{"formula": "In2AlP2As", "sg": "P3m1", "case": "-0.5% biaxial strain in the (0001) plane", "xc": "DFT-LDA", "theoretical minimum direct band gap [eV]": 0.812}
{"formula": "CaCdCu4O6", "sg": "Pmm2", "case": "-3% biaxial strain in the (100) plane", "xc": "PET-OMAD-S (machine-learned potential)", "ΔE vs. the undeformed cell [meV/atom]": 5.880, "mean biaxial stress (tension positive) [GPa]": -2.762}
{"formula": "BeCu₂I₄ (beryllium copper iodide)", "sg": "I4̄2m", "xc": "r²SCAN", "ΔE_f [eV per atom]": -0.5}
{"formula": "intermetallic Mg₃Y₄Al", "sg": "P4/mmm", "xc": "rSCAN", "cell volume per atom [Å^3/atom]": 26}
{"formula": "CaO₆P₂Pd", "sg": "R3", "xc": "GGA-PBEsol", "remark": "doubtful: the cell is unstable against strain in DFT", "elastic stiffness coefficient c11 [GPa]": 61.46, "elastic stiffness coefficient c12 [GPa]": 26.46, "elastic stiffness coefficient c13 [GPa]": -0.03, "elastic stiffness coefficient c33 [GPa]": 17.53, "elastic stiffness coefficient c44 [GPa]": -9.80}
{"formula": "LuSc₂N (lutetium scandium nitride)", "sg": "R3̄m", "xc": "MACE-MPA-0 (machine-learned potential)", "polycrystalline shear modulus in the Voigt-Reuss-Hill approximation [GPa]": 41.86, "modulus of elasticity (Hill average) [GPa]": 107.9, "elastic stiffness coefficient c11 [GPa]": 181.3, "elastic stiffness coefficient c12 [GPa]": 66.12, "elastic stiffness coefficient c13 [GPa]": 32.23, "elastic stiffness coefficient c33 [GPa]": 153.6}
{"formula": "AlCuSeTe", "sg": "I2₁2₁2₁", "xc": "PET-OMat-S (machine-learned potential)", "ΔE_f [eV per atom]": -0.5}
{"formula": "AlBInP₃", "sg": "Pmn2₁", "xc": "r²SCAN", "average electron effective mass [m0]": 0.37}
{"formula": "intermetallic Co₂PdSn₄", "sg": "R3̄m", "case": "+1.5% biaxial strain in the (0001) plane", "xc": "r²SCAN", "cell volume per atom [Å^3/atom]": 19}
{"formula": "Ti2CuAg3", "sg": "P-6m2", "xc": "GGA-PBEsol", "cell volume per atom [Å^3/atom]": 16}
{"formula": "Y₂NiZnSi₂ (yttrium nickel zinc silicide)", "sg": "Pmm2", "case": "at 2.5 GPa", "xc": "HSE", "theoretical E_gap [eV]": 0.0}
{"formula": "AgBaS₂ScSe", "sg": "Cmcm", "xc": "rev-vdW-DF2", "ΔE_f [eV per atom]": -1.6}
{"formula": "SrMg₂P₂ (strontium magnesium phosphide)", "sg": "P3̄m1", "xc": "GGA-PBEsol", "isotropic average of the lattice thermal conductivity tensor at room temperature [W m-1 K-1]": 6.986, "300 K lattice thermal conductivity (LTC) transverse to the c axis [W m-1 K-1]": 7.435, "c-axis κ_lat at room temperature [W m-1 K-1]": 6.089, "Tr(κ_L)/3 at room temperature with zero isotopic mass variance [W m-1 K-1]": 7.075}
{"formula": "intermetallic Mg₂PtPd", "sg": "Cmmm", "xc": "PET-MAD-S 1.6 (machine-learned potential)", "remark": "without LO-TO splitting", "highest phonon wavenumber at q = 0 (without LO–TO splitting) [cm⁻¹]": 300}
{"formula": "Mg₃ZnO₄ (magnesium zinc oxide)", "sg": "P3m1", "xc": "HSE", "theoretical minimum direct band gap [eV]": 3.738}
{"formula": "Hf₃ZrN₄ (hafnium zirconium nitride)", "sg": "Pmm2", "xc": "rev-vdW-DF2", "remark": "doubtful: it includes the strain energy of another functional's geometry", "ΔE_f [eV per atom]": -2.1}